CrY2MgB (P4/mmm, tetragonal)
functional: DFT (r2SCAN)
calculated band gap: 0.0 eV

In5N2As2Sb (R3m), (11-20) surface, 6.0 Å film
functional: hybrid DFT (HSE06)
calculated band gap: 0.6 eV